Computed values

InAl2GaAs2Sb2 [Pm] (-0.75% biaxial strain in the (010) plane) was studied in r2SCAN meta-GGA, where its theoretical band gap equals 0.44 eV.
AgNa2YCl6 [R3] was studied in r2SCAN meta-GGA, where its shear modulus (Hill average) equals 8.32 GPa, its Young's modulus (Hill average) equals 22.75 GPa, its elastic constant C11 equals 39.92 GPa, its elastic constant C12 equals 23.99 GPa and its elastic constant C13 equals 22.15 GPa.
SrNiAuCd [R3m] was studied in SCAN (remark: doubtful: it includes the strain energy of another functional's geometry), where its energy of formation equals -0.35 eV/atom.
Within r2SCAN meta-GGA, YMnCo4 [F-43m] is found to have a lowest optical phonon at the zone centre (negative if imaginary) of 140.2 cm⁻¹.
GaAl2BSb4 [R3m] was studied in SCAN+rVV10, where its volume equals 26.3 Å³/atom.
Within SCAN+rVV10, AgCu5 [P4/mmm] is found to have a volume of 12.2 Å³/atom.
HfAlC2 [P4/mmm] was studied in r2SCAN meta-GGA, where its lattice constant a equals 3.201 Å, its lattice constant c equals 4.457 Å, its density equals 8.347 g/cm³, its mean distance to the nearest neighbour equals 2.228 Å, its shortest distance from C to its first shell of neighbours equals 2.228 Å and its longest distance from C to its first shell of neighbours equals 2.263 Å.
MgCuP [F-43m] was studied in PET-OMAD-S (machine-learned potential), where its bulk modulus equals 87 GPa.
Within PET-OMat-S (machine-learned potential), L21 CrFe2Ga is found to have a lowest optical phonon at the zone centre (negative if imaginary) of 180.4 cm⁻¹.
Within r2SCAN meta-GGA, Al3InNP3 [Cm] is found to have a volume of 18.9 Å³/atom.
BaPt2As [I-42d] (uniaxially strained by -2% along [110]) was studied in r²SCAN+SOC (remark: doubtful), where its density of states within about 0.2 eV of the Fermi level equals 0.307 states/eV per atom.
Ca2OsO6 [P-3] was studied in DFT (PBEsol), where its volume equals 11.5 Å³/atom.
Cd2HgZn2Se5 [R3m] was studied in r2SCAN meta-GGA, where its mean electron mass equals 0.07 m_e.
Cs2La2SSe3 [P3m1] (+1.5% biaxial strain in the (0001) plane, other dimensions held) was studied in r2SCAN meta-GGA, where its static permittivity equals 12.6.
Within DFT (PBEsol), In3PAsSb [Cm] (remark: without LO-TO splitting) is found to have a top optical phonon of 303 cm-1.
ScZn2SbO6 [R3] (uniaxially strained by +1.2% along [0001]) was studied in r2SCAN meta-GGA, where its lattice constant a equals 5.214 Å, its lattice constant c equals 14.21 Å, its density equals 5.859 g/cm³, its mean distance to the nearest neighbour equals 1.992 Å, its shortest distance from Sc to its first shell of neighbours equals 2.068 Å and its longest distance from Sc to its first shell of neighbours equals 2.165 Å.